Within HISS, a (100)-oriented surface of LaNbOP (P4/nmm) (film thickness 10.0 Å) (remark: doubtful: it includes the strain energy of another functional's geometry) is found to have an E$_{surf}$ of 1.50 J/m². Within HSE06, the (010) surface of NiPS (P21/c) (8.2 Å film) (remark: doubtful: it includes the strain energy of another functional's geometry) is found to have an E$_{surf}$ of 0.33 J/m².